Calculated properties

- AuCuAl₂Te₄ in No. 5: r2SCAN a 8.694 angstrom, lattice parameter b 12.13 angstrom, c 6.146 angstrom, density ρ 5.979 g/cm^3, average distance from each atom to its closest neighbor 2.619 angstrom, mean nearest-neighbour (NN) distance of aluminum for a coordination number of 4 2.641 angstrom
- A15 Ta₃Au: PBEsol electronic DOS in a window of about ±0.4 eV centered on the Fermi energy 1.117 states/eV per atom
- Mg2Rh6C in Fm-3m, (111) surface, 18.1 Å film: vdW-DF2 electronic DOS in a window of about ±0.2 eV centered on the Fermi energy 0.784 states/eV per atom
- Hf₃RuZn₂ in No. 123: PBEsol enthalpy of formation -0.39 eV per atom
- Zr2Ir6B in Fm-3m, (111) surface, 18.6 Å film: r²SCAN+SOC (remark: doubtful: it includes the strain energy of another functional's geometry) surface energy 2.51 J/m²
- Ca2NCl in P63/mmc, (11-20) surface, 3.6 Å film: HISS calculated smallest valence-to-conduction band gap at the same k-point 2.209 eV
- Ni₃AuC in No. 166: PBEsol electronic DOS in a window of about ±0.4 eV centered on the Fermi energy 0.896 states/eV per atom, degree of spin polarisation around EF -7.71 %, largest local spin magnetic moment μ_spin 0.153 Bohr magnetons
- Li₃MoO₃F₃ in No. 146, neutral vacant molybdenum site, supercell of 40 atoms: HSE06 calculated widest band gap in the vicinity of the Fermi level 5.263 eV, calculated occupied-unoccupied gap 5.263 eV
- BaSc2As2 in I4/mmm, (101) surface, 4.2 Å film: r2SCAN E_vac − EF 3.02 eV
- CoAlF₆ in No. 148, (101̄0) surface, 4.3 Å thick: HSEsol (remark: doubtful: this k-mesh is coarse for a metal) ionization potential (IP) 11.27 eV
- SrMg₂Rh in No. 63, (0 0 1) surface, 8.0 Å thick: LDA electronic DOS in a window of about ±0.2 eV centered on the Fermi energy 0.573 states/eV per atom
- Ti₅In₂Sn in No. 139, (1 0 0) surface, 4.1 Å thick: PBEsol E_vac − EF 4.20 eV
- Cu2Al in I41/amd: PET-OMat-S (machine-learned potential) atomic volume 12.7 A^3/atom
- Au6Mg5Cu3 in Amm2: optB88-vdW (remark: doubtful: it includes the strain energy of another functional's geometry) enthalpy of formation -0.33 eV per atom
- Mg₄Cd₃Hg₃S₂Se₈ in No. 6: WC atomic volume 26.9 A^3/atom
- LuTi7Co8 in I4/mmm, close pair: r2SCAN electronic DOS in a window of about ±0.4 eV centered on the Fermi energy 0.561 states/eV per atom, degree of spin polarisation around EF 58.77 %, net μ_spin per cell 13.16 Bohr magnetons, largest local spin magnetic moment μ_spin 1.431 Bohr magnetons, defect–defect interaction energy (negative if attractive) -0.187 eV